Computed values

Crystal & Space group & Method & Result \\
\hline
SrAg2SnGe & #107 & r2SCAN & principal EFG component Vzz at the Sn site 3.84 ×10²¹ V/m²; quadrupole asymmetry parameter for tin 0.00; principal EFG component Vzz at the Ge site 5.39 ×10²¹ V/m²; quadrupole asymmetry parameter for germanium 0.00; magnitude of the Ge quadrupole coupling constant 25.5 MHz; highest-frequency Ge NQR line 4.26 MHz \\
Ti5FeRh4 & P4/mmm & r2SCAN & iron site moment 1.71 μ_B \\
Y2Ni4RhGa3 & #115 & r2SCAN & formation energy from the elements -0.56 eV atom⁻¹ \\
NiMn2Ti3(PO4)6 & R3 & r2SCAN+U & formation energy from the elements -2.64 eV atom⁻¹ \\
NpV2O6 & #12 & r2SCAN+U & oxygen 2p occupation number per atom 4.8; band center ε_2p − E_VBM of occupied O states -3.85 eV \\
Fe4CoRh3 & #123 & r2SCAN & ε2^inter(3 eV) 24; ε2^inter(5 eV) 6.1 \\
Sc2Ir12Si7 & #174 & r2SCAN & ε2^inter(0.5 eV) 41; ε2^inter(0.75 eV) 32; ε2^inter(1 eV) 26; ε2^inter(1.25 eV) 31; ε2^inter(1.5 eV) 33; ε2^inter(2 eV) 24 \\
Ca4Bi2O & #11 & r2SCAN+rVV10 shifted to the HSE06 gap & static refractive index n(0) 3.17; high-frequency dielectric constant 10.1; real refractive index (589 nm) 3.85; Δn(λ → ∞) 0.220; birefringence Δn at 589 nm 0.366; direct optical absorption onset E_onset at 1 μm⁻¹ 0.82 eV \\
La2Zn15In2 & #166 & r2SCAN & unscreened Drude plasma frequency ħω_p 4.12 eV; smallest eigenvalue of the unscreened plasma frequency tensor 3.86 eV; lowest plasmon frequency 12.34 eV; −ε′/ε″ (633 nm) 0.15; solar absorptivity of the opaque material 32 %; luminous transmittance of a 10 nm thick film 10 % \\
Ge2SiS6 & Ibam & r2SCAN & mass density 2.80 g/cc \\
In6PuO12 & #148 & r2SCAN+U & principal EFG component Vzz at the In site -11.2 ×10²¹ V/m²; quadrupole asymmetry parameter for indium 0.71; magnitude of the In quadrupole coupling constant 210 MHz; highest-frequency In NQR line 33.5 MHz \\
Ca2InRuO6 & #14 & r2SCAN & indium 5s occupation number per atom 0.5; band center ε_5s − E_VBM of occupied In states -5.98 eV; indium 5p occupation number per atom 0.7; band center ε_5p − E_VBM of occupied In states -4.07 eV; ruthenium 4d occupation number per atom 5.5; band center ε_4d − E_VBM of occupied Ru states -4.18 eV \\
PtGaF6 & P-1 & r2SCAN shifted to the HSE06 gap & direct optical absorption onset E_onset at 1 μm⁻¹ 3.21 eV; computed absorption onset energy minus bandgap 0.05 eV; direct optical absorption onset E_onset at 10 μm⁻¹ 4.30 eV; α_dir(589 nm) 0.00 per μm; ideal solar cell efficiency η (thickness L = 0.5 μm, direct absorption) 2.5 % \\
TiP4O12 & #15 & HSE06 & computed direct gap Eg^dir 4.18 eV; computed band-gap energy (incl. SOC) 4.18 eV \\
Mg6PdPt & R-3m & r2SCAN & density of states at the Fermi energy including spin-orbit interaction 0.34 per eV per atom \\
Mn2GaCrO6 & P1 & r2SCAN+U & magnitude of the Cr quadrupole coupling constant 3.77 MHz; highest-frequency Cr NQR line 2.16 MHz \\
C7H5N5 & #11 & r2SCAN+rVV10 & ΔE(VB1–VB2) 0.03 eV \\
NaAuUSe3 & #63 & r2SCAN+rVV10 & mean Bader charge on sodium atoms 0.88 e; mean Bader charge on gold atoms -0.25 e; mean Bader charge on uranium atoms 1.95 e; mean Bader charge on selenium atoms -0.86 e \\
Ni6In2C & #123 & r2SCAN & atomic volume 11.9 Å³ per atom \\
V6PdSn & #200 & r2SCAN & avg. Bader vol. (V) 12.5 Å³; avg. Bader vol. (Pd) 20.8 Å³; avg. Bader vol. (Sn) 22.3 Å³ \\
Rb2Na4Be2O5 & #136 & r2SCAN & in-plane (ab) electron effective mass 0.41 mₑ; c-axis electron effective mass 0.47 mₑ \\
MgCr2Ir3 & #123 & r2SCAN & real permittivity ε′ at 633 nm -9.9; Im(ε) at 633 nm 26 \\
Nb6CoSn2 & #189 & r2SCAN & free-carrier plasma frequency 2.46 eV; square root of the mean-square Fermi velocity 3.00 ×10⁵ m/s; resistivity–mean free path product (ρλ) 25.5 ×10⁻¹⁶ Ω m²; lowest plasma frequency ωp 2.10 eV; maximum Drude plasma frequency 3.04 eV; electrical resistivity times electron mean free path (ρ·λ) for transport along the best axis 17.4 ×10⁻¹⁶ Ω m² \\
PdAs2 & #58 & r2SCAN & ρλ along the worst axis 31.2 ×10⁻¹⁶ Ω m² \\